First-principles data

1. Bi2Pt5Sc (I4/mmm, no. 139): r2SCAN modulus of rigidity 29 GPa, tensile modulus 72 GPa
2. ordered Ga0.5Al1.5O3 (Cm, no. 8): HSE06 formation energy from the elements -2.84 eV/atom
3. Ir2Mo (Pnma, no. 62): r2SCAN cell volume per atom 14.5 Å³ per atom
4. Bi4KNb8Ta14 (P4/mmm, no. 123): r2SCAN density 11.96 g/cm^3, E_compound − E_competing phases 14 meV/atom, atomisation energy per atom 6.45 eV/atom, Fermi-level density of states 0.97 per eV per atom
5. Ba6O9SSi2 (Fm-3m, no. 225): HSE06 calculated lowest direct bandgap 4.84 eV
6. MgNbRhZn (F-43m, no. 216): r2SCAN cell volume per atom 15.3 Å³ per atom
7. Li3NbS8Zn4 (P-4, no. 81), (111) facet: r2SCAN surface energy γ 0.42 J/m²
8. rubidium metatitanate (Cmcm, no. 63): r2SCAN bulk modulus K 57 GPa
9. Cu2S2SeSn (Cmc2_1, no. 36), Vac(Cu) (q = 0) defect, under copper-rich conditions: r2SCAN formation energy 0.56 eV
10. KMo2O5 (C2/m, no. 12): r2SCAN bulk modulus K 110 GPa
11. tetragonal cadmium diphosphide, (101) facet: r2SCAN surface energy γ 0.72 J/m²
12. Be2Ru2Th (Fddd, no. 70), (111) facet: r2SCAN electron work function 3.50 eV
13. beta-mercuric sulfide: HSEsol net magnetization 0.00 μB/atom
14. Al2MgNi (P4/mmm, no. 123): r2SCAN net magnetization 0.00 μB/atom
15. As12Nd11Se11 (Pm, no. 6): r²SCAN+rVV10 density 6.83 g/cm^3, E_compound − E_competing phases 27 meV/atom, Fermi-level density of states 0.07 per eV per atom
16. Ta3MoC4 (Pm-3m): r2SCAN mean surface energy of the equilibrium morphology 1.57 J/m², equilibrium crystal shape (ECS) flatness 1, elongation of the equilibrium crystal shape 1, nanoparticle formation energy (size 5 nm) -0.311 eV/atom